Calculated properties

1. KRhSe2 in R3m, (11-20) surface, 9.6 Å film: mBEEF E_vac − E_CBM 3.36 eV
2. Sr2CaCu3O6 in C2/m: GAM ΔH_f -1.40 eV atom⁻¹
3. NaICl2 in P6_3/mmc, (11-20) slab, 10.9 Å thin film: optB86b-vdW E_vac − E_CBM 4.32 eV
4. VRu3 in Pm-3m, (111) surface, 13.0 Å film: vdW-DF-cx (remark: doubtful: it includes the strain energy of another functional's geometry) surface energy per unit area 2.74 J/m^2
5. MAX-phase V2GaC, Mn substituting for vanadium (Mn_V), 1 out of 16: MVS mean density of states in a window of roughly ±0.4 eV centred on E_F 0.524 states/eV per atom, spin polarization ratio near the Fermi energy -1.19 %, net μ_spin per cell 2.201 Bohr magnetons, maximum site-projected spin moment 3.131 Bohr magnetons
6. ZrMoSi in Pnma, (010) slab, 3.5 Å thin film: r²SCAN electron work function 3.78 eV
7. SrVZnF6 in P312, (11-20) slab, 8.1 Å thin film: GGA-PBEsol E_vac − E_CBM 2.97 eV
8. TaNb3V2C3 in P3m1, neutral Nb-on-Ta antisite, 36-atom cell: GGA-PBEsol mean density of states in a window of roughly ±0.4 eV centred on E_F 0.566 states/eV per atom